First-principles data

- the gas-phase protolysis Rh(MeCp)(chd) + CH3OH → Rh(CH3O)(chd) + MeCpH, MeCpH: 1-methylcyclopentadiene, chd: 1,3-cyclohexadiene: PW6B95-D3(BJ)//ωB97X-D3(BJ) (remark: the same calculation in ωB97M-V missed its lab check on transition metals' reaction enthalpies) 298 K reaction enthalpy 176.0 kJ mol⁻¹
- single Zn adatom on the Re(0001) surface: r²SCAN+rVV10 dTS(ad–Re), shortest, lowest-barrier hop 2.55 Å, height above the topmost atom of the clean surface at the saddle point of the lowest-barrier hop 2.12 Å, atoms-in-molecules (AIM) charge at the saddle point of the minimum-barrier hop 0.17 e, adatom local spin magnetic moment, magnitude, by Hirshfeld analysis at the saddle of the minimum-barrier hop 0.00 μ_B
- aluminium nitride, B_Al-Sc_Al pair, energetically preferred configuration in each charge state: HSE06 (remark: not checked against measurements) change in defect formation energy at -1.5% volumetric strain under hydrostatic deformation, charge state +1, Fermi level at the VBM 51 meV, change in defect formation energy at +1.5% volumetric strain under hydrostatic deformation, charge state +1, Fermi level at the VBM -53 meV, strain-induced shift in formation energy under -2% in-plane biaxial strain on (001), q = +1, EF = E_VBM 4 meV, strain-induced shift in formation energy under +2% in-plane biaxial strain on (001), q = +1, EF = E_VBM -72 meV, ΔE_form (-1% strain, uniaxial stress ∥ [100], q = +1, EF at VBM, most stable orientation) -71 meV, ΔE_form (+1% strain, uniaxial stress ∥ [100], q = +1, EF at VBM, most stable orientation) -46 meV
- reaction Ti(N(CH3)2)3(Cp)* → Ti(N(CH3)2)2(Cp)* + N(CH3)2* on Si-terminated C54-TiSi2(111) precovered with 7.7 CH3 per nm², in-plane cell area 1.82 nm²: harmonic transition-state theory on RPBE//rev-vdW-DF2 (remark: the barrier may be too high, as the path starts above the reactants' lowest state; the surface itself rearranges; the layer rearranges into a higher form than its reference, and a lower one may exist; may be too fast, as any rise to the separated fragments isn't counted) log10(reaction probability per collision from the gas) at 300 °C, site blocking by the layer ignored -42.7